crystal & system & theory & remark & result \\
\hline
bare Si$_{0.5}$Ge$_{0.5}$(100) with buckled dimers (p(2×2)) & etch step SF6(g) → 2 F (each on 1 Si) + SF4 (on 1 Ge), where the SF4 is held only through its F, with no bond from its S to the surface (SF6 breaking its S-F bond), 1.22 nm² supercell & r2SCAN+rVV10 & one random arrangement of the alloy & transition-state shift in the cell's outward dipole moment, referenced to the surface before the step 0.22 e Å; transition-state Hirshfeld charge of the reacting germanium atom -0.09 e; transition-state Hirshfeld charge of the reacting silicon atom 0.10 e; transition-state Hirshfeld charge of the reacting sulfur atom 0.63 e; transition-state Hirshfeld charge of the reacting fluorine atom -0.10 e; μ$_{⊥}$(products adsorbed) − μ$_{⊥}$(initial surface) per cell, positive toward the vacuum 0.35 e Å \\
adsorbate-free α-quartz SiO$_{2}$(0001) slab capped by siloxane linkages & reaction N2H4 → NHNH2* + H* (dissociative adsorption), 1.44 nm² surface cell & r2SCAN+rVV10 & the saddle covers only part of the step; the saddle may be that of another motion & Δμ$_{z}$ per cell at the TS relative to the surface before reaction (z along the outward normal) 0.04 e Å \\
otherwise adsorbate-free GaP(001)-2×4 with cation–anion mixed dimers & reaction C2H5* + H* → C2H6(g) (recombinative desorption) at the two atoms of one dimer (Ga-C2H5 and P-H), 2.36 nm² surface cell & r2SCAN+rVV10 & the surface rearranged as it relaxed & Δμ$_{z}$ per cell at the TS relative to the surface before reaction (z along the outward normal) 0.05 e Å; difference in surface-normal dipole per cell, reacted surface without any gaseous product minus the step's starting surface (positive towards the vacuum) -0.13 e Å \\
bare Ge(111), with adatoms and rest atoms (2×2) & etch step CH3Cl(g) → CH3 (on 1 Ge) + Cl (on 1 Ge) (CH3Cl breaking its C-Cl bond), 1.66 nm² supercell & r2SCAN+rVV10 & - & transition-state shift in the cell's outward dipole moment, referenced to the surface before the step -0.05 e Å; transition-state Hirshfeld charge of the reacting germanium atom 0.10 e; transition-state Hirshfeld charge of the reacting carbon atom -0.06 e; transition-state Hirshfeld charge of the reacting chlorine atom -0.12 e; μ$_{⊥}$(products adsorbed) − μ$_{⊥}$(initial surface) per cell, positive toward the vacuum -0.20 e Å \\